{"formula": "tetragonal bismuth oxytelluride", "sg": "I4/mmm", "case": "(001) in-plane biaxial strain of -1.6%", "xc": "DFT (r2SCAN)", "density of states within about 0.2 eV of the Fermi level [states/eV per atom]": 0.046, "energy relative to the unstrained cell [meV/atom]": 6.135, "mean in-plane stress, positive in tension [GPa]": -3.050}
{"formula": "CaRhCoP2", "sg": "I-4m2", "case": "+4.5% shear strain between [110] and [001]", "xc": "DFT-PBEsol", "net magnetic moment [μB/atom]": 0.11}